Simulation summary

amorphous TiO2, reaction Ti-O + H2S → Ti-SH + H-O of one molecule with one Ti-O bond, at one 2.08 Å bond picked for a low transition state and for a low product, with the attacked Ti bonded to 5 O, and the leaving O to 2 Ti at an angle of 143° to the bond, at the transition state by r²SCAN+rVV10 (remark: a learned potential made the glass; other bonds change too; the attacked bond doesn't fully break) => imaginary-mode wavenumber with the rest of the host held rigid 620 cm-1, interatomic distance from the attacked Ti center to the leaving-group O 2.27 angstrom, d(Ti–S) between the attacked atom and the S from the molecule 3.10 angstrom, interatomic distance between the reacting molecule's S and the migrating H 1.52 angstrom, O···H distance (leaving atom to transferred atom) 1.34 angstrom
SnO2 in non-crystalline form, reaction Sn-O + HBr → Sn-Br + H-O of one molecule with one Sn-O bond, for one 2.05 Å Sn–O linkage taken as typical, its attacked Sn having 6 bonds to O and its outgoing O bridging 3 Sn at 102° and 130° to the linkage, computed at the transition state by r²SCAN+rVV10 (remark: a learned potential made the glass; other bonds change too) => imaginary-mode wavenumber with the rest of the host held rigid 573 cm-1, interatomic distance from the attacked Sn center to the leaving-group O 2.79 angstrom, d(Sn–Br) between the attacked atom and the Br from the molecule 2.67 angstrom, interatomic distance between the reacting molecule's Br and the migrating H 1.46 angstrom, O···H distance (leaving atom to transferred atom) 1.80 angstrom
a-SiOC (9 at.% C, H-free, Si42C10O64 supercell), reaction Si-O + H2S → Si-SH + H-O of one molecule with one Si-O bond, at one 1.67 Å bond picked for a low transition state and for a low product, with the attacked Si bonded to 4 O, and the leaving O to 2 Si at an angle of 133° to the bond, at the transition state by r²SCAN+rVV10 (remark: the glass is a bond-switching model) => imaginary-mode wavenumber with the rest of the host held rigid 814 cm-1, interatomic distance from the attacked Si center to the leaving-group O 1.94 angstrom, d(Si–S) between the attacked atom and the S from the molecule 2.40 angstrom, interatomic distance between the reacting molecule's S and the migrating H 1.53 angstrom, O···H distance (leaving atom to transferred atom) 1.33 angstrom
La2Hf2O7 in non-crystalline form, reaction La-O + NH3 → La-NH2 + H-O of one molecule with one La-O bond, representative La–O bond of 2.55 Å, attacked La 8-coordinated by O, leaving O bonded to 1 Hf and 3 La at 101°, 111° and 115° to the bond, transition state by r²SCAN+rVV10 (remark: a learned potential made the glass; other bonds change too; the attacked bond doesn't fully break; a higher saddle may lie on the way) => imaginary-mode wavenumber with the rest of the host held rigid 882 cm-1, interatomic distance from the attacked La center to the leaving-group O 2.59 angstrom, d(La–N) between the attacked atom and the N from the molecule 2.87 angstrom, interatomic distance between the reacting molecule's N and the migrating H 1.29 angstrom, O···H distance (leaving atom to transferred atom) 1.24 angstrom